Computed values

WRh2Co in Ama2, (010) surface, 9.2 Å film; DFT (PBEsol) (remark: doubtful); largest atomic spin magnetic moment 0.552 μB
La2FeSnO6 in R-3; DFT (r2SCAN) (remark: not the ground state); largest atomic spin magnetic moment 3.550 μB
Hf₃PtSe₈ in C2/m, no. 12, neutral vacant selenium site (Va_Se) (site 3 of 4), 36-atom cell; DFT (PBEsol); largest atomic spin magnetic moment 0.000 μB
TaNbO₅ in C2, no. 5, hydrogen dopant on an oxygen site (H_O) (site 1 of 6), 1 in 20; hybrid DFT (HSE06) (remark: doubtful: the result may have an error that comes from the set-up or the analysis); largest atomic spin magnetic moment 0.412 μB
double perovskite barium holmium tantalate(1 1 0) slab, 5.9 Å film; DFT (r2SCAN); largest atomic spin magnetic moment 3.884 μB
MgMnTe₂ in P4̄m2, no. 115; hybrid DFT (HSE06) (remark: not the ground state); largest atomic spin magnetic moment 4.489 μB
Rb2VSe5 in C2, (001) surface, 9.8 Å film; r2SCAN+rVV10 (remark: not the ground state); largest atomic spin magnetic moment 0.000 μB
RhCoPt₂(112̄0) slab in R3̄m, no. 166, 9.4 Å film; hybrid DFT (HSE06); largest atomic spin magnetic moment 2.458 μB
rutile molybdenum dioxide(1 0 1) slab in P4₂/mnm, no. 136, 10.4 Å film; hybrid DFT (HSE06) (remark: doubtful: differences from other cells or methods may come from unequal k-meshes, smearings or other settings); largest atomic spin magnetic moment 1.378 μB
Mg₂GeO₄ (magnesium orthogermanate) in Imma, no. 74, niobium dopant on a germanium site (Nb_Ge), 1 in 4; r2SCAN+D3(BJ) (remark: doubtful: differences from other cells or methods may come from unequal k-meshes, smearings or other settings); largest atomic spin magnetic moment 0.518 μB
MnPtF₆ in R3̄, no. 148; mTASK (remark: not the ground state); largest atomic spin magnetic moment 4.654 μB
NiWO₄ (nickel tungstate) in P2₁/c, no. 14, (0 1 0)-oriented surface, 7.0 Å film; vdW-DF-cx; largest atomic spin magnetic moment 1.544 μB
Sc₂VPt₉ in P4/mmm, no. 123; DFT (r2SCAN) (remark: doubtful); largest atomic spin magnetic moment 1.299 μB
KH₃Cu₂S₂O₁₀ in C2/m, no. 12; DFT (r2SCAN); largest atomic spin magnetic moment 0.726 μB
MoVPt2Se8 in P2, sheet, 1 layer; rVV10; largest atomic spin magnetic moment 0.919 μB
Bi₃InS₆ in Cm, no. 8, zinc dopant on a bismuth site (Zn_Bi) (site 3 of 3), 1 in 9; DD-RSH-CAM (remark: doubtful); largest atomic spin magnetic moment 0.096 μB
NaNiO₂ (sodium nickel oxide) in P2₁/c, no. 14, (0 1 0)-oriented surface, 6.0 Å film; DFT (r2SCAN); largest atomic spin magnetic moment 1.502 μB
MgMnF₄(0 0 1) slab in C2/c, no. 15, 7.3 Å film; hybrid DFT (HSE06); largest atomic spin magnetic moment 4.358 μB
Sr₃ScCrO₆ in R3̄c, no. 167; r2SCAN+rVV10 (remark: not the ground state); largest atomic spin magnetic moment 2.497 μB
VO₂ (vanadium dioxide) in Pbca, no. 61; HSE12s; largest atomic spin magnetic moment 0.862 μB
Ba₂IrMnO₆ in Fm3̄m, no. 225, neutral vacant manganese site (Va_Mn), 40-atom cell; DFT (r2SCAN); largest atomic spin magnetic moment 3.295 μB
Zr2O, (010) film, about 8 Å thick, with Ti for the outermost Zr; HISS; largest atomic spin magnetic moment 1.160 μB
FrCrSe₂(112̄0) slab in R3̄m, no. 166, 5.8 Å film; optB86b-vdW+U; largest atomic spin magnetic moment 3.678 μB
Ba₂CaRuO₆(1 1 0) slab in Fm3̄m, no. 225, 5.9 Å film; HISS (remark: not the ground state); largest atomic spin magnetic moment 1.172 μB
Cs₂AgNbSe₄ in Fddd, no. 70, titanium dopant on a niobium site (Ti_Nb), 1 in 4; DFT (PBEsol); largest atomic spin magnetic moment 0.088 μB
α-PbO2-type titanium dioxide, rhenium dopant on a titanium site (Re_Ti), 1 in 8; hybrid DFT (HSE06) (remark: doubtful); largest atomic spin magnetic moment 1.679 μB
FeVO₄ (ferric vanadate) in I4̄m2, no. 119, tungsten dopant on a vanadium site (W_V), 1 in 4; hybrid DFT (HSE06) (remark: doubtful); largest atomic spin magnetic moment 4.019 μB
AgInSeO₅ in C2/c, no. 15, neutral vacant selenium site (Va_Se), 32-atom cell; DFT (r2SCAN); largest atomic spin magnetic moment 0.270 μB
GaAl₅As₃Sb₃ in Pm, no. 6, neutral vacant arsenic site (Va_As) (site 2 of 3), 24-atom cell; MGGAC; largest atomic spin magnetic moment 0.089 μB
UO2Br in Cmcm, sheet, 1 layer; TASK; largest atomic spin magnetic moment 1.175 μB
BaMnPtO6 in P312; SCAN+rVV10; largest atomic spin magnetic moment 2.527 μB
Li₇TaO₆ in R3, no. 146, silicon dopant on a lithium site (Si_Li) (site 3 of 3), 3.57% Si; r2SCAN+rVV10 (remark: doubtful: differences from other cells or methods may come from unequal k-meshes, smearings or other settings); largest atomic spin magnetic moment 0.359 μB